Calculated properties

Task: estimate the r²SCAN result for an In atom (bonded to 5 O and 1 H; to 5 O without the defect; 2.18 Å from the defect) at an O vacancy holding two H (charge 0; as two H on metals; the missing O was bonded to 3 In; nearest metals In at 2.0 Å, In at 2.1 Å, In at 2.2 Å, In at 3.3 Å and Zn at 3.3 Å) in In-Zn-O in the amorphous phase (In:Zn at. ratio 5:1) (remark: such values missed their lab check, which had only other elements; a learned potential made the glass).
Answer: ¹¹⁵In C_Q 291 MHz and asymmetry parameter η of the electric field gradient tensor 0.69

Q: What does PBEsol on rescaled r2SCAN geometries give for a free-standing 2.31 nm thick (111) film of TiAl [P4/mmm] (indices of the four-atom cell, 10 atomic layers, 300 K, current along [1-10]) (remark: not checked against measurements; a lower magnetic state may have been missed; functionals differ widely on its moments)?
A: The conductance per unit width in the ballistic limit is 17.6 G₀/nm, the ballistic Landauer conductance per cross-sectional area G/A is 0.594 ×10¹⁵ S/m², the ballistic conductance per unit area relative to bulk is 0.669, the CRTA conductivity divided by the bulk value at identical τ is 0.470 and the percentage of ballistic conductance carried by majority-spin electrons is 47 %.

Task: estimate the r2SCAN with semicore states result for an O atom (bonded to 4 In at 2.02 to 2.23 Å) in amorphous multicomponent oxide with In, Ga and Zn cations in a mole ratio of 5:1:3 (defect-free, quenched sample 5) (remark: such values missed their lab check; a learned potential made the glass).
Answer: ¹⁷O C_Q -2.27 MHz

Task: estimate the PBE0-D3(BJ)//ωB97X-D3(BJ) result for the gas-phase ligand exchange MoOCl₃ + CH₃CH(CH₃)OH → MoO(CH₃CH(CH₃)O)Cl₂ + HCl (remark: the same calculation in ωB97M-V missed its lab check on transition metals' reaction enthalpies).
Answer: reaction enthalpy ΔHr (298 K) -8.0 kJ mol⁻¹

Q: What does RPBE//rev-vdW-DF2 give for the reaction Co(acac)3* → Co(CH3C(O)CHC(CH2)O)(acac)2* + H* on Si-terminated CoSi2(111) precovered with 6.1 Co per nm² (1.49 nm² cell, acac: acetylacetonate) (remark: the barrier may be too high, as the path starts above the reactants' lowest state; the reactant is unbound in this method, so this means little)?
A: The barrier height from the adsorbed reactant to the transition state is 0.50 eV.

Q: What does RPBE//rev-vdW-DF2 give for atomic N adsorbed on Mo(110) precovered with 1.1 PhMe per nm² (1.75 nm² cell) (remark: the same calculation in rev-vdW-DF2 missed its lab check on clean surfaces)?
A: The E_f (vs. NH₃(g), H₂(g)) is -0.58 eV.

Q: What does ωB97X-D3(BJ) give for the gas-phase protolysis WH3Cl2 + H2 → WH4Cl + HCl?
A: The W–Cl bond distance (reacting bond, first reactant) is 2.24 Å, the Mayer bond order (MBO) of the reactive W–Cl bond in the first reactant is 1.19, the Hirshfeld charge of W in the first reactant is 0.41 e, the H–H distance of the second reactant's reacting bond is 0.76 Å and the second-reactant H–H Mayer bond order for the bond that reacts is 1.00.

Task: estimate the PBEsol result for the Cu solute atom at the (111) surface of cobalt metal [Fm-3m, no. 225] (unreconstructed, with the B step (close-packed, with a triangular microfacet), on the vicinal (332) surface with terraces 11.3 Å wide, one Cu per 7.3 Å of step, with Cu in place of a step-edge Co atom).
Answer: height h above the ideal (unrelaxed) step edge 0.02 Å, Δx from the unrelaxed step edge (+x towards the lower terrace) 0.00 Å and nearest Cu–Co separation 2.45 Å

Q: What does HSE06 give for O_i in low-density a-InGaZnO₄ (ρ = 5.53 g/cm³) (at a site where it rests at charge 0 as a peroxide ion, with O bonded to Zn at 2.06 Å, Ga at 2.28 Å, In at 2.38 Å, and O bonded to Zn at 2.01 Å, In at 2.19 Å) (remark: a learned potential made the glass; not checked against measurements, and a related check on crystals missed; a single hole may be bound too weakly; one site in one model)?
A: The (0/1-) charge transition level below the CBM is 0.82 eV, the (1-/2-) charge transition level below the CBM is 0.92 eV, the (0/1-) charge transition level above the VBM is 1.85 eV and the (1-/2-) charge transition level above the VBM is 1.75 eV.

Task: estimate the ωB97M-V/SMD//B3LYP-D4 with no outer waters and a literature proton hydration energy result for H⁺ release from aqueous [Cd(C₂HO₄)(H₂O)₅]⁺ with elimination of H₂O to form dissolved [Cd(C₂O₄)(H₂O)₄] (ligand, in any protonation state: oxalate) (remark: this method missed its lab check; the method's mean absolute error on like measurements is 4.1 log units).
Answer: pK_a at 25 °C -1.1 and standard free energy of reaction (ΔG°_r, 25 °C) -6.3 kJ mol⁻¹

Task: estimate the r²SCAN result for the O atom (of those within 4 Å) whose 1s level changes most at an O vacancy holding one H (charge -1; with two electrons trapped on metals) in amorphous multicomponent oxide with In, Ga and Zn cations in a mole ratio of 1:4:1 (remark: such values missed their lab check; a learned potential made the glass; some sites may ionize in a larger cell; some sites include a lasting rearrangement of the glass; most sites are probably less stable than at charge +1).
Answer: ¹⁷O C_Q magnitude (mean of the 6 sites with 1 In and 2 Ga neighbors) 4.49 MHz

Task: estimate the LDA result for polar orthorhombic (Pca21) Hf0.5Zr0.5O2 with Sc on 12.5% of the cation sites and compensating vacancies on 3.12% of the O sites ((111) film at 0% biaxial strain, one quasi-random Hf14Zr14Sc4O62 cell, uniform polarization reversal with the polar and spacer layers swapping roles) (remark: not checked against measurements).
Answer: energy barrier for polarization reversal 38.6 meV per formula unit, energy of the switched state relative to the initial state, with the dopant sites unchanged 33.9 meV per formula unit and ferroelectric polarization Ps along c, half of the total reversal 2P_s 40.5 μC/cm²

Task: estimate the r2SCAN+rVV10 result for the ligand transfer F* + TiCl4 → Cl* + TiFCl3, which hands Cl to a top Sc atom (originally bonded to 5 F; already with 2 Cl in place of as many F) on ScF3(100) at its fivefold site (1.62 nm² cell) (remark: not checked against measurements; other bonds change too).
Answer: overall reaction energy, separated reactants to separated products -0.30 eV, reaction energy from the separated reactants to the adsorbed products, before desorption -0.90 eV and desorption energy (E_des) of the gas-phase product 0.60 eV

Q: What does r2SCAN+rVV10//rev-vdW-DF2 give for cleavage of chlorine from surface-bound Al(CH₃)Cl, with Al(CH₃) and Cl both staying adsorbed, on NiAl(100) terminated by aluminum (remark: the same calculation in rev-vdW-DF2 missed its lab check)?
A: The barrier height from the adsorbed reactant to the transition state is 0.16 eV.

Task: estimate the transition-state theory with Eckart tunneling on PW6B95-D3(BJ)//ωB97X-D3(BJ) result for the gas-phase reaction of MoBr₄ with (CH₃)₂NNH₂ to form Mo(CH₃N(CH₃)NH)Br₃ by proton transfer and HBr elimination (remark: the same calculation in ωB97M-V missed its lab check on rates; overstated, as the saddle lies below the reactants).
Answer: log₁₀[k∞(100 °C)/(cm³ molec⁻¹ s⁻¹)] -14.0, log₁₀[k∞(200 °C)/(cm³ molec⁻¹ s⁻¹)] -14.2, log₁₀[k∞(300 °C)/(cm³ molec⁻¹ s⁻¹)] -14.2 and log₁₀[k∞(400 °C)/(cm³ molec⁻¹ s⁻¹)] -14.2

Q: What does TASK on r2SCAN geometries give for CdTe (space group F-43m) doped with 9.0×10²⁰ cm⁻³ Sb occupying 6.25% of the Te sublattice (periodic array of neutral dopants, at the undoped r2SCAN+rVV10 lattice, no spin-orbit coupling) (remark: not checked against measurements; the mass is rough, as the band is strongly mixed)?
A: The Fermi-surface band velocity as a fraction of the undoped band's, corrected for folding by the dopant superlattice is 1.02.

Q: What does r2SCAN+rVV10 give for the band of the umbrella of CH3 bonded to Ge (one mode per cell) at the reacting site after the step SiH3CH3(g) → SiH3* + CH3* (at neighbouring atoms of two dimers in one row (bare Ge and bare Ge)) on otherwise H-passivated Si(001)-(2×1) surface (2.4 nm² cell) (remark: not checked against measurements; the product may have lower forms)?
A: The IR intensity per cell with the field normal to the surface is 1.4 km/mol.

Q: What does LAK on r2SCAN geometries give for AlP (F-43m) with Zn on 6.25% of the Al sites (1.5×10²¹ cm⁻³) (periodic array of neutral dopants, at the undoped r2SCAN lattice, no spin-orbit coupling) (remark: not checked against measurements)?
A: The ΔE_VBM (doped minus undoped, host cores aligned) is 0.205 eV, the spectral weight retained by the valence band edge is 88 %, the fraction of the valence band edge state on zinc is 6.0 %, the EC(doped) − EC(undoped) with the host cores aligned is 0.131 eV, the conduction-band-edge spectral weight after doping is 98 % and the atom-projected weight of Zn at the conduction band edge EC is 2.5 %.

Q: What does G0W0@ωB97X-D3(BJ)//ωB97X-D3(BJ) give for gaseous TeH(SMe) (name: hydrido(methanethiolato)tellurium)?
A: The binding energy of the occupied level numbered 1 from the HOMO, degenerate sets counted once is 8.5 eV.

Q: What does PBEsol give for HfO₂ (polar orthorhombic, No. 29) doped with Sr and Ta on 3.12% and 6.25% of the cation sites respectively (stress-free, one quasi-random Hf29Ta2SrO64 cell, uniform polarization reversal through the tetragonal structure) (remark: not checked against measurements)?
A: The energy barrier for polarization reversal is 66.6 meV per formula unit, the energy of the switched state relative to the initial state, with the dopant sites unchanged is -5.4 meV per formula unit and the ferroelectric polarization Ps along c, half of the total reversal 2P_s is 54.1 μC/cm².

Q: What does HISS give for an interstitial H defect in the near-interface region of an amorphous Al₂O₃/bixbyite In₂O₃(001) stack (2.1 Å into the bixbyite In2O3 from interface 1, bonded to 1 O at charge +1, bonded to 1 In at charge -1, Fermi level at the VBM of bixbyite In2O3, against H2 molecules) (remark: one site in one model; not checked against measurements)?
A: The formation energy (q = 0) is 2.60 eV.

Task: estimate the optB88-vdW//rev-vdW-DF2 result for the reaction ZrCpCl3(g) + 35/2 Al(CH3)3(g) → ZrAl3(s) + 23/2 AlCp(g) + 3 AlCl(g) + 105/2 H2(g) (remark: this method missed its lab check, putting depositions too far uphill).
Answer: electronic energy of reaction 42.35 eV, reaction free energy at 200 °C with each gas at 1 bar 12.42 eV, reaction free energy at 300 °C with each gas at 1 bar 7.91 eV and reaction free energy at 400 °C with each gas at 1 bar 3.33 eV

Q: What does r2SCAN + a Boltzmann size-effect model give for Nb5B6 [Cmmm] ((010) top surface, current in that plane and perpendicular to [100], single crystal with fully diffuse surfaces, with the a axis shorter than b) (remark: not checked against measurements; its bulk resistivity comes from a calculation that missed its lab check)?
A: The resistivity of a 5 nm wide square wire at 295 K is 43.4 μΩ·cm, the resistivity of a 10 nm wide square wire at 295 K is 28.5 μΩ·cm and the resistivity of a 20 nm wide square wire at 295 K is 20.8 μΩ·cm.

Task: estimate the CCSD(T)//ωB97X-D3(BJ) result for gaseous Si(SiMe3)F3 (name: trifluoro(trimethylsilyl)silane) (remark: not checked against measurements; the ion is at best metastable).
Answer: vertical detachment energy of the anion 1.01 eV

Task: estimate the HSE06 result for F substituting for O adjacent to an O vacancy in hafnium(IV) silicate [I4₁/amd, no. 141] (charge -2, spin 1/2, about Cs symmetry, nucleus: O with 1 Si at 1.62 Å and 2 Hf at 2.11 to 2.25 Å, 3.91 Å from the atom with the most spin, mean of 2 alike) (remark: the sign means little, as η is near 1).
Answer: ¹⁷O quadrupolar coupling constant CQ 2.60 MHz and ηQ 1

Task: estimate the transition-state theory on rev-vdW-DF2//r2SCAN+rVV10 result for the reaction O-H* + YCp3 → O-Y(C5H5)2* + CpH (first ligand exchange) on hydroxylated bixbyite Y2O3(111), with 3.1 bridging OH per nm² (1.94 nm² cell) (remark: r2SCAN+rVV10 missed its lab check on barriers; a higher saddle may lie on the way).
Answer: lg(k/s⁻¹), adsorbed state → TS, at 100 °C 5.2, lg(k/s⁻¹), adsorbed state → TS, at 200 °C 6.8, lg(k/s⁻¹), adsorbed state → TS, at 300 °C 7.9 and lg(k/s⁻¹), adsorbed state → TS, at 400 °C 8.7

Task: estimate the DD-r2SCAN result for Au substituting for Zr in baddeleyite (zirconium oxide) (net spin 0 μB at charge +1 and 1 μB at charge 0) (remark: one charge is never the lowest (negative U); the carrier changes its orbital on the way; one vibration describes it poorly; from an extrapolated curve; such barriers missed their lab check, and real ones can be far lower).
Answer: Marcus barrier for conduction-band electron capture by the +1 charge state 0.08 eV

Task: estimate the r²SCAN result for an O-vacancy–N complex near the interface of SiO₂ on the basal polar faces of 4H-SiC (0.9 Å into the amorphous SiO2 from interface 1, the Si face, (0001), of 4H-SiC against SiO2) (remark: one site in one model; one charge is only metastable; its rebonding leaves an atom further out short of a bond; the same calculation in HSE06 missed its lab check).
Answer: thermodynamic transition level ε(+1/0) relative to the 4H-SiC valence band maximum -0.56 eV

Task: estimate the RPBE on rescaled r2SCAN geometries result for a free-standing (110) slab, 1.69 nm thick, of ScAl₂ [Fd-3m, no. 227] (13 atomic layers, both faces Al-terminated, 300 K, current along [1-10]) (remark: not checked against measurements).
Answer: conductance per unit width in the ballistic limit 9.19 G₀/nm, ballistic Landauer conductance per cross-sectional area G/A 0.416 ×10¹⁵ S/m², ballistic conductance per unit area relative to bulk 0.780 and CRTA conductivity divided by the bulk value at identical τ 0.614

Q: What does r2SCAN+rVV10 give for a C atom (in C6H18HfN3; bonded to 3 H and N; one of 6 alike) of the adsorbed product of the step Hf(NMe2)4 → Hf(NMe2)3* + NMe2* on W(110)-(2×1)-O (θ = 1/2, 3-fold hollow sites) (coverage 0.88 per nm²) (remark: the product may have lower forms)?
A: The C-H bond length (min) is 1.09 Å, the distance from C to its farthest bonded H neighbor is 1.10 Å, the interatomic distance between bonded C and N atoms is 1.47 Å and the height above the topmost non-hydrogen atom of the adsorbate-free surface is 2.1 Å.

Q: What does r2SCAN+rVV10//rev-vdW-DF2 give for the reaction cyclo[CH(SiI)CHCHCHCH]* → cyclo[CH(Si)CHCHCHCH]* + I* on Ni/Si-terminated NiSi(010) (axes b < a < c) (remark: the same calculation in rev-vdW-DF2 missed its lab check; the saddle has no imaginary mode on a rigid slab)?
A: The barrier height from the adsorbed reactant to the transition state is 0.39 eV.

Q: What does DD-RSH-CAM give for the Al interstitial in stibnite antimony(III) sulfide [Pnma, no. 62] (remark: a lower state may be missing; this method missed its lab check)?
A: The (3+/1+) charge transition level above the VBM is 1.00 eV and the (3+/1+) charge transition level below the CBM is 0.81 eV.